{"formula": "ferroselite (FeSe2)", "xc": "DFT-PBEsol", "G_Hill [GPa]": 102.9, "VRH-averaged elastic modulus E [GPa]": 247.6, "Hill-averaged Poisson ratio": 0.203, "speed of sound (longitudinal, polycrystalline) [km/s]": 6.096, "aggregate shear-wave velocity V_S [km/s]": 3.720}
{"formula": "Ge5HfN8", "sg": "#166", "xc": "SevenNet-l3i5+D3(BJ) (machine-learned potential)", "G_Hill [GPa]": 123.9, "VRH-averaged elastic modulus E [GPa]": 309.5, "elastic tensor component C11 [GPa]": 406.9, "elastic tensor component C12 [GPa]": 145.9, "elastic tensor component C13 [GPa]": 103.4, "elastic tensor component C33 [GPa]": 346.8}
{"formula": "Na6PbWO8", "sg": "P2", "xc": "PET-OMat-S (machine-learned potential)", "G_Hill [GPa]": 37.10, "VRH-averaged elastic modulus E [GPa]": 92.52}
{"formula": "ScTaO4", "sg": "#2", "xc": "SevenNet-l3i5 (machine-learned potential)", "G_Hill [GPa]": 80.43, "VRH-averaged elastic modulus E [GPa]": 208.3, "Hill-averaged Poisson ratio": 0.295, "speed of sound (longitudinal, polycrystalline) [km/s]": 6.221, "aggregate shear-wave velocity V_S [km/s]": 3.355, "θ_D from the mean sound velocity [K]": 497.9}
{"formula": "LiNbS2", "sg": "#156", "xc": "SevenNet-0 (machine-learned potential)", "G_Hill [GPa]": 23.70, "VRH-averaged elastic modulus E [GPa]": 63.83, "maximum zone-centre phonon frequency ω_max of the modelled cell [cm⁻¹]": 379.3, "ΔE vs. P63/mmc order [meV atom⁻¹]": 176.4, "Hill-averaged Poisson ratio": 0.347, "speed of sound (longitudinal, polycrystalline) [km/s]": 4.909}
{"formula": "ZnTe", "sg": "F-43m", "xc": "WC", "G_Hill [GPa]": 24.38, "VRH-averaged elastic modulus E [GPa]": 63.10, "elastic tensor component C11 [GPa]": 72.15, "elastic tensor component C12 [GPa]": 40.60, "elastic tensor component C44 [GPa]": 32.63, "experimental value": "shear modulus 23.5 GPa, Young's modulus 61 GPa (literature aggregate value), C11 72.2 GPa (cubic), C12 40.7 GPa (300 K), C44 31.2 GPa (cubic)"}
{"formula": "AgCuAl3", "sg": "#8", "xc": "PET-OMAD-S (machine-learned potential)", "G_Hill [GPa]": 33.66, "VRH-averaged elastic modulus E [GPa]": 90.73, "Hill-averaged Poisson ratio": 0.348, "speed of sound (longitudinal, polycrystalline) [km/s]": 5.085, "aggregate shear-wave velocity V_S [km/s]": 2.456, "θ_D from the mean sound velocity [K]": 333.1}
{"formula": "Ni4GeSi3", "sg": "#6", "xc": "GFN1-xTB (tight binding)", "remark": "doubtful: it relaxed to a cell whose proportions differ from the given one's by over 8%", "G_Hill [GPa]": 24.55, "VRH-averaged elastic modulus E [GPa]": 67.51}
{"formula": "Cd2PI", "sg": "R-3m", "xc": "MACE-MPA-0 (machine-learned potential)", "G_Hill [GPa]": 13.12, "VRH-averaged elastic modulus E [GPa]": 35.94, "elastic tensor component C11 [GPa]": 74.13, "elastic tensor component C12 [GPa]": 35.89, "elastic tensor component C13 [GPa]": 30.36, "elastic tensor component C33 [GPa]": 74.44}
{"formula": "half-Heusler ScNiSb", "sg": "F-43m", "xc": "PET-OMat-S (machine-learned potential)", "G_Hill [GPa]": 68.22, "VRH-averaged elastic modulus E [GPa]": 168.0, "elastic tensor component C11 [GPa]": 198.6, "elastic tensor component C12 [GPa]": 56.98, "elastic tensor component C44 [GPa]": 66.54, "Hill-averaged Poisson ratio": 0.231}
{"formula": "TiTa2NbCo8", "sg": "P3m1", "xc": "SevenNet-l3i5 (machine-learned potential)", "G_Hill [GPa]": 58.12, "VRH-averaged elastic modulus E [GPa]": 160.2, "elastic tensor component C11 [GPa]": 313.4, "elastic tensor component C12 [GPa]": 168.9, "elastic tensor component C13 [GPa]": 167.2, "elastic tensor component C33 [GPa]": 333.3}
{"formula": "YCu2Er", "sg": "#225", "case": "cell parameters taken from YCu2In", "xc": "SevenNet-l3i5 (machine-learned potential)", "G_Hill [GPa]": 31.45, "VRH-averaged elastic modulus E [GPa]": 86.59, "elastic tensor component C11 [GPa]": 156.7, "elastic tensor component C12 [GPa]": 97.38, "elastic tensor component C44 [GPa]": 32.68, "Hill-averaged Poisson ratio": 0.377}